{"compound": "Ca2N2H", "space_group": "No. 15", "method": "r2SCAN", "Ca-site bond length averaged over the 8 nearest neighbours [Å]": 2.555}